{"compound": "rhombohedral calcium tin arsenide (CaSn2As2)", "space_group": "R-3m, rhombohedral", "system": "119Sn Mössbauer parameters", "method": "r²SCAN+rVV10", "Sn isomer shift relative to CaSnO3 or SnO2 [mm/s]": 2.77, "quadrupole splitting (QS) at the Sn site [mm/s]": 0.58, "EFG tensor eigenvalue Vzz for Sn [×10²¹ V/m²]": -6.98, "quadrupole asymmetry parameter for tin": 0.00}
{"compound": "tetragonal potassium sodium magnesium antimonide (KNaMg2Sb2)", "space_group": "P4mm, tetragonal", "method": "HSE06", "computed bandgap [eV]": 1.64}